Computed values

When CuMoSBr (space group P6_3/m) is calculated with r²SCAN, the volume per atom is 24 Å³ per atom.

We ran r²SCAN on SrThPd6 (space group P4/mmm) and found that its volume per atom is 18 Å³ per atom.